Simulation summary

Compound & Symmetry & System & Method & Remark & Result \\
\hline
trigonal BaSr$_{2}$O$_{3}$ & P$\bar{3}$m1 & $\mathrm{K_{Ba}}$, under the most favorable growth conditions for the defect & r2SCAN with HSE06 band edges & further charges may be stable & formation energy with Fermi level in mid gap -0.75 eV \\
Pb3GeO5 & P21 & Sb on Ge's site, in the growth that favours it most & r2SCAN with HSE06 band edges & - & formation energy with Fermi level at valence band top (charge +1) -0.84 eV; formation energy with Fermi level at valence band top (charge 0) 1.50 eV; formation energy with Fermi level at valence band top (charge -1) 3.41 eV \\
tetragonal MnRh$_{4}$ZnGa$_{2}$ & P4/mmm & - & r2SCAN + SOC & - & orbital moments (spins along b, Mn) 0.023 μB; orbital moments (spins along c, Mn) 0.023 μB \\
cubic Ti$_{6}$AuSb & Pm$\bar{3}$ & 197Au Mössbauer resonance & DFT (r2SCAN) & - & quadrupole splitting (Au) -0.05 mm/s; field gradient Vzz (Au) -0.45 ×10²¹ V/m²; field gradient's asymmetry (Au) 0.00 \\